Calculated properties

Compound; Symmetry; System; Functional; Remark; Surface energy [J/m²]
BaPdGe2 (barium palladium germanide); R-3m, No. 166; (10-10) facet, t_film = 12.4 Å; HSE12s; doubtful: it includes the strain energy of another functional's geometry; 0.8
Na2TiNi2S4 (sodium titanium nickel sulfide); C2/m, No. 12; (010) facet, t_film = 7.0 Å; r2SCAN; -; 0.7